Simulation summary

hydroxylated α-cristobalite SiO2(101) (single silanols, 4.9 OH/nm²), band of the Ta-O stretch of OH bonded to Ta (one mode per cell) at the reacting site after the step Ta-O-H* + HfCl4 → Ta-O-HfCl3* + HCl (earlier: TaCl5 binds at O-H and loses Cl as HCl, then H2O replaces the grafted group's Cl with OH, releasing HCl (four times)), A_cell = 1.6 nm²
functional: r2SCAN+rVV10
remark: the product may have lower forms; less sure, as it couples to atoms that were held
relative weight of the specified vibration in the band: 72 %

(2×2)-O/Ru(0001), 0.25 ML in hcp hollow sites, band of the rock of CH3 bonded to Al (mixed with the rock of CH3 bonded to Al and Ru; Al-C stretch of CH3 bonded to Al; the higher in wavenumber of 2 such; one mode per cell) at the reacting site after the step AlMe3 → AlMe2* + Me*, A_cell = 1.0 nm²
functional: r2SCAN+rVV10
remark: the product may have lower forms
relative weight of the specified vibration in the band: 36 %

(2×1) phase of H-covered Si(001), band of the twist of BH2 bonded to Ge and Si (mixed with the Ge-B stretch of BH2 bonded to Ge and Si; one mode per cell) at the reacting site after the step BH3(g) + H* → BH2* + H2(g) (at a surface Ge atom next to Si), A_cell = 2.4 nm²
functional: r2SCAN+rVV10
remark: the product may have lower forms
relative weight of the specified vibration in the band: 42 %

AlN(10-10), with one NH2 on each top Al and one H on each top N, band of the wag of NH2 bonded to Al (the lower in wavenumber of 2 such; one mode per cell) at the reacting site after the step N-H* + HfCl4 → N-HfCl3* + HCl, 0.9 nm² cell
functional: r2SCAN+rVV10
remark: noisy force constants; the product may have lower forms; less sure, as it couples to atoms that were held
relative weight of the specified vibration in the band: 47 %

β-Si3N4(0001) surface terminated with 6.0 NH2 and 6.0 NH per nm², band of the wag of NH2 bonded to Hf and Si (mixed with the twist of NH2 bonded to Hf and Si; the highest in wavenumber of 3 such; one mode per cell) at the reacting site before the step N-H* + N-HfCl3* → (N)2HfCl2* + HCl (earlier: HfCl4 binds at N-H and loses Cl as HCl), A_cell = 1.5 nm²
functional: r2SCAN+rVV10
relative weight of the specified vibration in the band: 65 %

bare Mo(110), band of the torsion of CH3 bonded to C (3 modes per cell) at the reacting site after the step SiH3(NiPr2) → SiH3* + NiPr2*, 1.1 nm² cell
functional: r2SCAN+rVV10
remark: the product may have lower forms
relative weight of the specified vibration in the band: 70 %

hydroxylated α-Al2O3(0001) surface with 15.3 bridging OH groups per nm², band of the Si-O stretch of O bonded to two Al and Si (mixed with the skeletal bend at Si bonded to three C and O; one mode per cell) at the reacting site after the step O-H* + SiMe3(NMe2) → O-SiMe3* + HNMe2, A_cell = 1.4 nm²
functional: r2SCAN+rVV10
remark: the product may have lower forms
relative weight of the specified vibration in the band: 55 %

amorphous InGaZnO4 with a surface OH density of 6.9 nm⁻², band of the twist of SiH2 bonded to two O (mixed with the torsion of OH bonded to Si; one mode per cell) at the reacting site after the step O-SiH2(NEt2)* + H2O → O-SiH2(OH)* + HNEt2 (earlier: SiH2(NEt2)2 binds at O-H and loses NEt2 as HNEt2), A_cell = 1.2 nm²
functional: r2SCAN+rVV10
remark: one small patch, and a learned potential made the glass; the product may have lower forms
relative weight of the specified vibration in the band: 60 %

hydroxylated monoclinic HfO2(001) (bridging OH density 7.6 nm⁻²), band of the Hf-O stretch of OH bonded to three Hf (the lower in wavenumber of 2 such; one mode per cell) at the reacting site before the step O-H* + O-HfCl3* → (O)2HfCl2* + HCl (earlier: HfCl4 binds at O-H and loses Cl as HCl; one surface proton had also moved), A_cell = 1.1 nm²
functional: r2SCAN+rVV10
remark: less sure, as it couples to atoms that were held
relative weight of the specified vibration in the band: 69 %

clean Ir(111), band of the skeletal bend at N bonded to two C and two Ir (mixed with the skeletal bend at Ir bonded to 9 Ir and N; antisymmetric Ir-N stretch of N bonded to two C and two Ir; the 2nd highest in wavenumber of 3 such; one mode per cell) at the reacting site after the step Ti(NMe2)4 → Ti(NMe2)3* + NMe2*, A_cell = 1.0 nm²
functional: r2SCAN+rVV10
remark: the product may have lower forms
relative weight of the specified vibration in the band: 52 %